Simulation summary

At the DFT-r2SCAN level, Rb2KIrH6 [#225] shows a bandgap (r2SCAN, SOC not included) of 3.43 eV.
At the DFT-r2SCAN level, VFeZn [#107] shows an average interband ε₂ between 800 and 2500 nm of 25.